First-principles data

## HCOOH on θ-TaN(0001), clean Ta-terminated slab, adsorbed as the whole molecule, 1.12 per square nanometre
rev-vdW-DF2 results
remark: the surface is metastable, as it has a lower form; at best metastable, as a reacted form is lower in r2SCAN+rVV10
shortest bond from adsorbate C to surface Ta: 2.19 Å

## a-WO3 with 4.1 OH/nm² (W native oxide model), reaction Ru(C6H6)(chd) → C12H13Ru* + H* (by C-H scission; Ru(C6H6)(chd) = (benzene)(1,3-cyclohexadiene)ruthenium), cell footprint 1.46 nm², gas pressure set to 10 Pa
transition-state theory on HSE06-D3(BJ)//r²SCAN+rVV10 results
remark: r2SCAN+rVV10 missed its lab check on sticking probabilities; a lower path may exist; one patch of a glass that a learned potential made; with estimated vibrations
log10 of the forward rate constant from the adsorbed state (s⁻¹) at 250 °C: -0.6

## M-phase (P21/c) HfO2 (-111) film with 6 layers of metal ions and vacuum on both sides, p(2×1) cell, clean slab
r²SCAN+rVV10 results
remark: not checked against measurements
surface stress along the 13.39 Å cell edge (tensile positive): 3.92 N/m
τ⊥ (surface stress normal to the 13.39 Å cell edge, tension positive): 2.43 N/m
absolute value of the shear surface stress τxy with x parallel to the 13.39 Å lattice vector: 0.11 N/m

## platinum (111) surface, bare before adsorption, with 7.5 × 10¹⁴ O atoms/cm² adsorbed, removal of one surface atom as Pt(g), 0.80 nm² supercell
RPBE//r²SCAN+rVV10 results
remark: not checked against measurements; a rebuilt layer, which a real surface needn't reach; an upper bound; r2SCAN+rVV10's magnetism here may be an artefact
minimum removal energy over the sites sampled, any ligands coming from the surface: 4.84 eV

## reaction Ru(cymene)* → Ru(cyclo[C(CH(CH3)2)CHCHC(CH2)CHCH])* + H* on Ru(0001), cymene: p-cymene
RPBE//rev-vdW-DF2 results
remark: this method puts whole depositions too far uphill
reaction energy at infinite separation of the adsorbed species: 0.61 eV

## Al/Ir-terminated IrAl(110) with one Ir atom 2.3 Å below the surface replaced by As
r²SCAN+rVV10 on rescaled rev-vdW-DF2 geometries results
remark: the same calculation in rev-vdW-DF2 missed its lab check on pure metals
substitutional incorporation energy (As source: gaseous AsH3 minus 3/2 H2, Ir sink: crystalline Ir): 2.45 eV
energy of segregation from the corresponding site 4.4 Å deep to this site (negative if favorable): -0.92 eV

## gaseous RuCl2(CO)2, name: dicarbonyldichlororuthenium
ωB97M-V//ωB97X-D3(BJ) results
remark: not checked against measurements
vertical ionisation energy (VIE): 9.68 eV
vertical EA: 2.08 eV
electron affinity E(optimized neutral) − E(optimized anion): 3.25 eV
anion vertical detachment energy: 4.56 eV

## InGaZnO4 (amorphous, low density, 4.75 g/cm³), In atom (bonded to 5 O; 2.65 Å from the defect) at interstitial H (charge +1; as a hydroxyl; nearest metals Zn at 2.5 Å, Ga at 2.6 Å, Zn at 2.6 Å, In at 2.6 Å and In at 2.8 Å)
LAK on r²SCAN geometries results
remark: such values missed their lab check, which had only other elements; a learned potential made the glass
quadrupole coupling constant C_Q of ¹¹⁵In: 349 MHz